LDA predicts that AsB2Cs2O16P3Zn2 (space group P1) has an energy of mixing from CsZnBP2O8 and CsZnBAs2O8 in the P-1 structure of 2.192 meV/atom.